First-principles data

aqueous conversion of [Ce(H2O)8]³⁺ (square antiprismatic, doublet) to [Ce(H2O)9]³⁺ (tricapped trigonal prismatic, doublet), balanced by liquid water by ωB97M-V/SMD//B3LYP-D4 with no outer waters (remark: not checked against measurements) → standard Gibbs energy difference (products − reactants) at 25 °C -2.5 kJ/mol
H at the Σ7 (321) symmetric tilt boundary with a [-111] tilt axis in bcc molybdenum, interstitial, 2.69 solute atoms per nm² by r²SCAN → shortest H-Mo contact 1.93 Å, net atomic charge of the H solute from Bader analysis -0.50 e, additional expansion perpendicular to the boundary plane vs. the clean boundary 0.06 Å
w-GaN:Gd with Gd at 8.33% of cation sites, (0001) film at -1% biaxial strain, one quasi-random Ga44Gd4N48 cell by LDA (remark: the same calculation in r2SCAN+rVV10 missed its lab check) → high-frequency dielectric constant perpendicular to the c axis 5.91, high-frequency relative permittivity ε∞ along c 6.13
HCl* → Cl* + H* on Co/Si-terminated CoSi(100) by rev-vdW-DF2 → length of the breaking Cl-H bond in the transition state 1.53 Å, TS imaginary mode frequency with a frozen slab (absolute value) 244 cm-1, q_ads(TS), net Bader charge -0.24 e, E_ZPE(TS) − E_ZPE(IS) -0.10 eV
hafnon (hafnium orthosilicate), hafnium–oxygen divacancy (V_Hf–V_O), charge -3, spin 1/2, about Cs symmetry, nucleus: O with 1 Si at 1.58 Å and 1 Hf at 1.97 Å, 3.5 Å from the atom with the most spin, mean of 2 alike by HSE06 → isotropic ¹⁷O hyperfine constant A_iso -3.47 MHz, axial component of the ¹⁷O hyperfine tensor, (A∥ − A_iso)/2 -1.32 MHz, ¹⁷O quadrupolar coupling constant CQ -3.74 MHz, electric field gradient asymmetry parameter 0.57, spin-up minus spin-down electron count in the atom's Voronoi cell 0.014 electrons, p contribution to the site's PAW-sphere spin magnetisation 0.005 electrons
amorphous HfO2, initial OH coverage 6.7 nm⁻², adsorbed HCl amount 6.7 nm⁻², 1.20 nm² cell by r2SCAN+rVV10 (remark: a rebuilt layer, which a real surface needn't reach; one patch of a glass that a learned potential made) → ΔV_vac relative to the unmodified surface, referenced to the bulk-like potential in the slab interior 1.58 eV
the aqueous cleavage of the Si-H bond of SiH(SiH3)2-H (a cluster model of silicon) by water, 4 further explicit waters, in pure water, associative path by LC-ωPBE-D3(BJ)/SMD//B3LYP-D4 (remark: this method missed its lab check; the change with temperature is unreliable) → log10 of the reaction rate per bond in 1/s from the Eyring equation for pure water at 80 °C -6.7, log10 of the reaction rate per bond in 1/s from the Eyring equation for pure water at 160 °C -4.8
Ge–O hydrolysis (cluster: Ge(OH)3-OGe(OH)3, model for: GeO2, reagent and solvent: water), 3 further explicit waters, in pure water, associative path by ωB97M-V/C-PCM//B3LYP-D4 (remark: this method missed its lab check) → Gibbs free energy of association of the separated reactants into the reactant complex at 25 °C 1.1 kJ/mol, free-energy difference at 25 °C (first intermediate, an adduct, minus separated reactants) 33.0 kJ/mol, free energy of intermediate 2 (an adduct) with respect to the isolated reactants at 25 °C 51.4 kJ/mol, Gibbs energy ΔG at 25 °C of the third intermediate (an adduct) referenced to infinitely separated reactants 23.5 kJ/mol, G_rel of the 4th TS (Ge–O bond-breaking step, 25 °C, separated reactants as reference) 29.4 kJ/mol, Gibbs free energy of the product complex relative to the separated reactants at 25 °C 15.0 kJ/mol
gaseous GaCl2(dmae), name: dichloro(2-dimethylaminoethoxo)gallium by r2SCAN-D4//ωB97X-D3(BJ) (remark: not checked against measurements) → VIE 9.22 eV, adiabatic ionisation potential (AIP) 8.83 eV, AEA (anion rearranges) 0.51 eV, vertical detachment energy (VDE) of the structurally rearranged anion 3.06 eV
dissociation step *CH3CCH2N(CH3)CH3 → *N(CH3)2 + *CH3CCH2 on the (111) facet of NiSi terminated by both Ni and Si by RPBE//rev-vdW-DF2 (remark: not checked against measurements) → reaction energy at infinite separation of the adsorbed species -1.29 eV
Ga2O3 (amorphous), Ga atom (neighbours O at 1.84, 1.86, 1.93, 1.99 and 2.02 Å; nearest metal Ga at 2.80 Å; 3.08 Å from the defect) at interstitial H (charge 0; as unbonded H; nearest metals Ga at 2.4 Å, Ga at 2.7 Å, Ga at 2.8 Å, Ga at 2.9 Å and Ga at 3.0 Å) by r²SCAN (remark: a learned potential made the glass; this method's Ga and In couplings were 30 to 70% too small in two measured radicals; the isotropic part lacks core polarization; this form is never the stable one in HSE06) → ⁶⁹Ga isotropic HFC constant -11.8 MHz, principal value of A(⁶⁹Ga) with the smallest magnitude -11.0 MHz, ⁶⁹Ga hyperfine principal value (intermediate in magnitude) -12.1 MHz, ⁶⁹Ga hyperfine coupling Azz (largest-magnitude principal value) -12.4 MHz
Mo3Al (Pm-3n), antisite disorder, long-range order parameter 0.00, where 1 is ordered and 0 random by r2SCAN on PBEsol geometries → approximate relative contribution of aluminum to the PDOS at EF 1 %, approximate relative contribution of molybdenum to the PDOS at EF 99 %